the 2H⁺/2e⁻ reduction of [Au(OH)4]⁻ to [Au(OH)2]⁻ and 2 H2O in water was studied in ωB97M-V/SMD//B3LYP-D4 with no outer waters (remark: this method missed its lab check; the method's mean absolute error on like measurements is 0.49 V), where its E⁰ vs. standard hydrogen electrode equals 1.21 V. Within PBE0-D3(BJ)/SMD//B3LYP-D4 with 12 explicit outer waters, the aqueous half-reaction [VF(H2O)5]²⁺ + e⁻ ⇌ [VF(H2O)5]⁺ (remark: the method's mean absolute error on like measurements is 0.19 V) is found to have an E⁰ vs. standard hydrogen electrode of -0.26 V. Within ωB97M-V/C-PCM//B3LYP-D4 with no outer waters and a literature proton hydration energy, the aqueous half-reaction [Co(C2H4NO2)(H2O)4]²⁺ + e⁻ ⇌ [Co(C2H4NO2)(H2O)4]⁺ (ligand, in any protonation state: glycinate) (remark: the same calculation in ωB97M-V/SMD missed its lab check) is found to have an E⁰ vs. standard hydrogen electrode of 2.22 V. Within r2SCAN-D4/SMD//B3LYP-D4 with 12 explicit outer waters, the half-reaction [VOF(H2O)4]⁺(aq) + H⁺(aq) + e⁻ → [VF(OH)(H2O)4]⁺(aq) (remark: the method's mean absolute error on like measurements is 0.30 V) is found to have an E⁰ vs. standard hydrogen electrode of 0.12 V. the aqueous half-reaction [Pd(OH)4(H2O)2] + 2 e⁻ ⇌ [Pd(OH)4]²⁻ + 2 H2O was studied in ωB97M-V/SMD//B3LYP-D4 with 12 explicit outer waters plus a DLPNO-CCSD(T) correction found without them (remark: the method's mean absolute error on like measurements is 0.09 V), where its E⁰ vs. standard hydrogen electrode equals 0.88 V. the aqueous half-reaction [RuF(OH)(H2O)4]²⁺ + H⁺ + e⁻ ⇌ [RuF(H2O)5]²⁺ was studied in r2SCAN-D4/SMD//B3LYP-D4 with 12 explicit outer waters (remark: the method's mean absolute error on like measurements is 0.30 V), where its E⁰ vs. standard hydrogen electrode equals 0.63 V. the aqueous half-reaction [Fe(NO3)(H2O)5]²⁺ + e⁻ ⇌ [Fe(NO3)(H2O)5]⁺ (ligand, in any protonation state: nitrate) was studied in r2SCAN-D4/SMD//B3LYP-D4 with 12 explicit outer waters (remark: the method's mean absolute error on like measurements is 0.30 V), where its E⁰ vs. standard hydrogen electrode equals 0.24 V. Within PBE0-D3(BJ)/SMD//B3LYP-D4 with no outer waters and a literature proton hydration energy, the aqueous half-reaction [Ti(H2O)7]⁴⁺ + e⁻ ⇌ [Ti(H2O)6]³⁺ + H2O (remark: the same calculation in ωB97M-V/SMD missed its lab check; the method's mean absolute error on like measurements is 0.38 V) is found to have an E⁰ vs. standard hydrogen electrode of 2.29 V. Within ωB97M-V/SMD//B3LYP-D4 with 12 explicit outer waters plus a DLPNO-CCSD(T) correction found without them, the aqueous half-reaction [Au(OH)(H2O)3]²⁺ + 2 e⁻ ⇌ [Au(OH)(H2O)] + 2 H2O (remark: the method's mean absolute error on like measurements is 0.09 V) is found to have an E⁰ vs. standard hydrogen electrode of 1.27 V. Within LC-ωPBE-D3(BJ)/SMD//B3LYP-D4 with no outer waters and a literature proton hydration energy, the aqueous half-reaction [Ru(H2O)6]³⁺ + e⁻ ⇌ [Ru(H2O)6]²⁺ (remark: the same calculation in ωB97M-V/SMD missed its lab check; the method's mean absolute error on like measurements is 0.44 V) is found to have an E⁰ vs. standard hydrogen electrode of 0.80 V. the aqueous half-reaction [FeCl(H2O)5]²⁺ + e⁻ ⇌ [FeCl(H2O)5]⁺ was studied in ωB97M-V/C-PCM//B3LYP-D4 with no outer waters and a literature proton hydration energy (remark: the same calculation in ωB97M-V/SMD missed its lab check), where its E⁰ vs. standard hydrogen electrode equals 1.97 V. the aqueous half-reaction [Fe(NH3)5(H2O)]³⁺ + e⁻ ⇌ [Fe(NH3)5(H2O)]²⁺ was studied in PBE0-D3(BJ)/SMD//B3LYP-D4 with no outer waters and a literature proton hydration energy (remark: the same calculation in ωB97M-V/SMD missed its lab check; the method's mean absolute error on like measurements is 0.38 V), where its E⁰ vs. standard hydrogen electrode equals 1.23 V. Within LC-ωPBE-D3(BJ)/SMD//B3LYP-D4 with no outer waters and a literature proton hydration energy, the aqueous half-reaction [RuF2(OH)2(H2O)2] + e⁻ ⇌ [RuF2(OH)2(H2O)2]⁻ (remark: the same calculation in ωB97M-V/SMD missed its lab check; the method's mean absolute error on like measurements is 0.44 V) is found to have an E⁰ vs. standard hydrogen electrode of 0.05 V. the aqueous half-reaction [Pt(OH)3(H2O)3]⁺ + 2 e⁻ ⇌ [Pt(OH)3(H2O)]⁻ + 2 H2O was studied in ωB97M-V/SMD//B3LYP-D4 with 12 explicit outer waters plus a DLPNO-CCSD(T) correction found without them (remark: the method's mean absolute error on like measurements is 0.09 V), where its E⁰ vs. standard hydrogen electrode equals 0.51 V. the aqueous [Fe(C6H4O2)(H2O)4]⁺/[Fe(C6H4O2)(H2O)4] redox couple (ligand, in any protonation state: catecholate) was studied in LC-ωPBE-D3(BJ)/SMD//B3LYP-D4 with no outer waters and a literature proton hydration energy (remark: the same calculation in ωB97M-V/SMD missed its lab check; the method's mean absolute error on like measurements is 0.44 V; a ligand is largely a radical, so the oxidation state is only formal), where its E⁰ vs. standard hydrogen electrode equals 0.11 V. the aqueous half-reaction [CrO2F3(OH)]²⁻ + 3 H⁺ + 3 e⁻ ⇌ [CrF3(OH)2(H2O)]²⁻ was studied in ωB97M-V/SMD//B3LYP-D4 with no outer waters (remark: this method missed its lab check; the method's mean absolute error on like measurements is 0.49 V), where its E⁰ vs. standard hydrogen electrode equals 1.83 V. the aqueous [Co(OH)2(H2O)4]⁺/[Co(OH)2(H2O)4] redox couple was studied in ωB97M-V/SMD//B3LYP-D4 with 12 explicit outer waters (remark: the method's mean absolute error on like measurements is 0.19 V), where its E⁰ vs. standard hydrogen electrode equals 1.22 V. the aqueous half-reaction [Ir(OH)5(H2O)]⁻ + H⁺ + e⁻ ⇌ [Ir(OH)4(H2O)2]⁻ was studied in r2SCAN-D4/SMD//B3LYP-D4 with 12 explicit outer waters (remark: the method's mean absolute error on like measurements is 0.30 V), where its E⁰ vs. standard hydrogen electrode equals 0.31 V. Within PBE0-D3(BJ)/SMD//B3LYP-D4 with no outer waters and a literature proton hydration energy, the aqueous half-reaction [VO2Cl2]⁻ + H2O + e⁻ ⇌ [VOCl2(OH)2]²⁻ (remark: the same calculation in ωB97M-V/SMD missed its lab check; the method's mean absolute error on like measurements is 0.38 V) is found to have an E⁰ vs. standard hydrogen electrode of 0.00 V. the aqueous half-reaction [MoOF3(HF)(H2O)] + e⁻ ⇌ [MoF4(OH)(H2O)]⁻ was studied in PBE0-D3(BJ)/SMD//B3LYP-D4 with no outer waters and a literature proton hydration energy (remark: the same calculation in ωB97M-V/SMD missed its lab check; the method's mean absolute error on like measurements is 0.38 V), where its E⁰ vs. standard hydrogen electrode equals 0.17 V. Within ωB97M-V/SMD//B3LYP-D4 with 12 explicit outer waters, the aqueous half-reaction [CrF3(H2O)3] + e⁻ ⇌ [CrF3(H2O)2]⁻ + H2O (remark: the method's mean absolute error on like measurements is 0.19 V) is found to have an E⁰ vs. standard hydrogen electrode of -0.91 V. Within LC-ωPBE-D3(BJ)/SMD//B3LYP-D4 with no outer waters and a literature proton hydration energy, the aqueous half-reaction [CoF(H2O)5]²⁺ + e⁻ ⇌ [CoF(H2O)5]⁺ (remark: the same calculation in ωB97M-V/SMD missed its lab check; the method's mean absolute error on like measurements is 0.44 V) is found to have an E⁰ vs. standard hydrogen electrode of 2.23 V. the aqueous half-reaction [SnCl3(OH)(H2O)2] + 2 e⁻ ⇌ [SnCl3(OH)]²⁻ + 2 H2O was studied in ωB97M-V/C-PCM//B3LYP-D4 with no outer waters and a literature proton hydration energy (remark: the same calculation in ωB97M-V/SMD missed its lab check), where its E⁰ vs. standard hydrogen electrode equals 0.24 V. the aqueous half-reaction [AuCl(H2O)3]²⁺ + 2 e⁻ ⇌ [AuCl(H2O)] + 2 H2O was studied in r2SCAN-D4/SMD//B3LYP-D4 with 12 explicit outer waters (remark: the method's mean absolute error on like measurements is 0.30 V), where its E⁰ vs. standard hydrogen electrode equals 1.17 V. Within PBE0-D3(BJ)/SMD//B3LYP-D4 with 12 explicit outer waters, the aqueous half-reaction [Ir(OH)2(H2O)4]²⁺ + e⁻ ⇌ [Ir(OH)2(H2O)4]⁺ (remark: the method's mean absolute error on like measurements is 0.19 V) is found to have an E⁰ vs. standard hydrogen electrode of 0.92 V. Within LC-ωPBE-D3(BJ)/SMD//B3LYP-D4 with no outer waters and a literature proton hydration energy, the aqueous half-reaction [Cu(C6H4O2)(H2O)2] + e⁻ ⇌ [Cu(C6H5O2)(OH)]⁻ + H2O (ligand, in any protonation state: catecholate) (remark: the same calculation in ωB97M-V/SMD missed its lab check; the method's mean absolute error on like measurements is 0.44 V; a ligand is largely a radical, so the oxidation state is only formal) is found to have an E⁰ vs. standard hydrogen electrode of 0.29 V. the aqueous half-reaction [Cu(OH)4]⁻ + H⁺ + e⁻ ⇌ [Cu(OH)3(H2O)]⁻ was studied in ωB97M-V/C-PCM//B3LYP-D4 with no outer waters (remark: the same calculation in ωB97M-V/SMD missed its lab check), where its E⁰ vs. standard hydrogen electrode equals 1.48 V. Within PBE0-D3(BJ)/SMD//B3LYP-D4 with no outer waters, the aqueous half-reaction [Ir(OH)6]²⁻ + H⁺ + e⁻ ⇌ [Ir(OH)5(H2O)]²⁻ (remark: the same calculation in ωB97M-V/SMD missed its lab check; the method's mean absolute error on like measurements is 0.38 V) is found to have an E⁰ vs. standard hydrogen electrode of -0.04 V. Within LC-ωPBE-D3(BJ)/SMD//B3LYP-D4 with no outer waters, the aqueous half-reaction [WO4]²⁻ + 2 H2O + H⁺ + e⁻ ⇌ [WO(OH)5]²⁻ (remark: the same calculation in ωB97M-V/SMD missed its lab check; the method's mean absolute error on like measurements is 0.44 V) is found to have an E⁰ vs. standard hydrogen electrode of -1.05 V. Within PBE0-D3(BJ)/SMD//B3LYP-D4 with no outer waters, the aqueous half-reaction [MoOF2(OH)(H2O)2] + H⁺ + e⁻ ⇌ [MoF2(OH)2(H2O)2] (remark: the same calculation in ωB97M-V/SMD missed its lab check; the method's mean absolute error on like measurements is 0.38 V; a structure keeps a stray imaginary mode) is found to have an E⁰ vs. standard hydrogen electrode of -0.21 V. the aqueous half-reaction [MoO2F4]²⁻ + e⁻ ⇌ [MoO2F4]³⁻ was studied in PBE0-D3(BJ)/SMD//B3LYP-D4 with no outer waters and a literature proton hydration energy (remark: the same calculation in ωB97M-V/SMD missed its lab check; the method's mean absolute error on like measurements is 0.38 V), where its E⁰ vs. standard hydrogen electrode equals -1.28 V. Within ωB97M-V/SMD//B3LYP-D4 with no outer waters and a literature proton hydration energy, the aqueous half-reaction [VO(OH)3] + H2O + e⁻ ⇌ [VO(OH)3(H2O)]⁻ (remark: this method missed its lab check; the method's mean absolute error on like measurements is 0.49 V) is found to have an E⁰ vs. standard hydrogen electrode of 0.21 V.